{"formula": "CsRbNaAlH₆", "sg": "F-43m, No. 216", "xc": "LAK", "formation energy [eV per atom]": -0.35}
{"formula": "Ga6PAs3Sb2", "sg": "P-4m2", "xc": "PET-OMat-S (machine-learned potential)", "mean lattice thermal conductivity at 300 K [W/(m K)]": 15.94, "lattice thermal conductivity across the c axis at 300 K [W/(m K)]": 17.81, "lattice thermal conductivity along the c axis at 300 K [W/(m K)]": 12.19, "mean lattice thermal conductivity at 300 K with a single isotope of each element [W/(m K)]": 16.19}
{"formula": "ordered ZrSe₀.₅S₀.₅", "sg": "Imma, No. 74", "xc": "HSE06", "density of states within about 0.2 eV of the Fermi level [states/eV per atom]": 0.613}
{"formula": "PS₂", "sg": "C2/m, No. 12", "xc": "r2SCAN+D3(BJ)", "density [g/cm³]": 2.762, "mean distance to the nearest neighbour [Å]": 2.082, "lattice constant a [Å]": 12.98, "lattice constant b [Å]": 3.525, "lattice constant c [Å]": 5.424, "β of the conventional cell [°]": 112.9}
{"formula": "Ti₃Ta₂NbW₃Al₃", "sg": "Cmm2, No. 35", "xc": "HSE06", "formation energy [eV per atom]": -0.26}
{"formula": "B₂NP", "sg": "Pmn2₁, No. 31", "xc": "optPBE-vdW", "formation energy [eV per atom]": -0.36}
{"formula": "ZnAlBO₄", "sg": "I-4, No. 82", "case": "at 8 gigapascals", "xc": "DD-r2SCANH", "calculated smallest direct gap [eV]": 8.631}
{"formula": "Cd₃ZnS₃Se", "sg": "P3m1, No. 156", "xc": "LDA", "formation energy [eV per atom]": -0.66}
{"formula": "LaSi₅", "sg": "Immm, No. 71", "xc": "r2SCAN", "density [g/cm³]": 4.133, "mean distance to the nearest neighbour [Å]": 2.555, "lattice constant a [Å]": 3.738, "lattice constant b [Å]": 6.283, "lattice constant c [Å]": 9.558, "mean distance from Si to its 3 nearest neighbours [Å]": 2.499}
{"formula": "CsNa₂RhCl₆", "sg": "R-3, No. 148", "xc": "r2SCAN", "remark": "doubtful", "hole mass (harmonic mean over directions) [m_e]": 4.248}
{"formula": "ScNiAs", "sg": "F-43m, No. 216", "case": "lattice parameters set to ScPdAs values", "xc": "EV93", "largest spin moment on one atom [μB]": 0.000}
{"formula": "PtRh", "sg": "Pmmn, No. 59", "xc": "r2SCAN", "volume [Å³ per atom]": 14.5}
{"formula": "ScAgCuIn", "sg": "F-43m", "case": "-2% biaxial strain in the (001) plane", "xc": "HISS", "calculated band gap [eV]": 0.00}
{"formula": "HfZrTi2S8", "sg": "P3m1", "xc": "r2SCAN+D3(BJ)", "lowest optical phonon at the zone centre (negative if imaginary) [cm⁻¹]": 20.66}
{"formula": "ordered Zn₀.₄Cd₀.₆Te", "sg": "I-4m2, No. 119", "xc": "PBEsol", "electron effective mass [electron masses]": 0.07}
{"formula": "In₂Ga₅P₄As₃", "sg": "Cm, No. 8", "xc": "r2SCAN", "lattice constant a [Å]": 17.51, "lattice constant b [Å]": 4.001, "lattice constant c [Å]": 9.809, "density [g/cm³]": 4.830, "mean distance to the nearest neighbour [Å]": 2.412, "β of the conventional cell [°]": 111.9}